{"compound": "NaAgF2", "space_group": "P63/mmc", "method": "GGA-PBEsol", "optical constant k at λ = 193 nm": 0.701}
{"compound": "tetragonal InBN2", "space_group": "#115", "method": "PET-MAD-S 1.6 (machine-learned potential)", "Voigt–Reuss–Hill shear modulus [GPa]": 100.6, "Hill-averaged Young's modulus [GPa]": 262.0, "elastic stiffness coefficient c11 [GPa]": 386.7, "elastic stiffness coefficient c12 [GPa]": 72.41, "elastic stiffness coefficient c13 [GPa]": 164.7, "elastic stiffness coefficient c33 [GPa]": 445.6}
{"compound": "HfSnPtSe5S", "space_group": "P1", "method": "vdW-DF-cx", "calculated VBM–CBM gap [eV]": 0.81}
{"compound": "tetragonal SnGaLiS4", "space_group": "#82", "method": "HSE", "remark": "doubtful: it includes the strain energy of another functional's geometry", "E_f [eV per atom]": -0.83}
{"compound": "orthorhombic CaO", "space_group": "#63", "measured": "CaO (Fm-3m): band gap = 7.0 eV", "method": "PBEsol+D3(BJ)", "calculated VBM–CBM gap [eV]": 3.53}
{"compound": "PbCd5Te2S4", "space_group": "P1", "method": "PBEsol+D3(BJ)", "energy relative to the composition-weighted average of PbCd5S6 and PbCd5Te6 in their R3 forms [meV/atom]": -7.374}
{"compound": "Hf4Ir4Bi3Sb", "space_group": "P-43m", "method": "r²SCAN", "volume [Å³/atom]": 21.7}
{"compound": "monoclinic Au5Ta", "space_group": "#12", "method": "HSE", "bulk modulus [GPa]": 155}
{"compound": "rhombohedral Sb4Se3", "space_group": "#166", "system": "+1% strain applied along the [1-100] axis", "method": "MACE-MPA-0+D3(BJ) (machine-learned potential)", "volume [Å³/atom]": 27.2}
{"compound": "hexagonal AlPtZr", "space_group": "#189", "method": "SOGGA", "remark": "without LO-TO splitting", "highest phonon wavenumber at q = 0 (without LO–TO splitting) [cm^-1]": 335}
{"compound": "orthorhombic Pt3Ir3Nb2", "space_group": "#69", "method": "GGA-PBEsol", "volume [Å³/atom]": 15.0}
{"compound": "PbHgS2", "space_group": "Pmc21", "method": "HSE03", "volume [Å³/atom]": 30.3}
{"compound": "orthorhombic ordered Rb0.5Na0.5HI2", "space_group": "#23", "method": "GGA-PBEsol", "hole conductivity effective mass (directional harmonic mean) [m0]": 0.735, "Voigt–Reuss–Hill shear modulus [GPa]": 3.83, "Hill-averaged Young's modulus [GPa]": 10.07, "ν_VRH": 0.315, "longitudinal sound velocity vl (polycrystalline) [km s⁻¹]": 1.951}
{"compound": "rhombohedral Fe3Pt", "space_group": "#166", "method": "LDA", "calculated VBM–CBM gap [eV]": 0.00}
{"compound": "cubic PtMoZr2", "space_group": "#225", "method": "TM", "calculated VBM–CBM gap [eV]": 0.00}
{"compound": "monoclinic ordered Na0.5Li1.5BF5", "space_group": "#12", "system": "+1% biaxial strain parallel to (001)", "method": "GGA-PBEsol", "lowest zone-center optical phonon frequency (negative if imaginary) [cm^-1]": -53.09}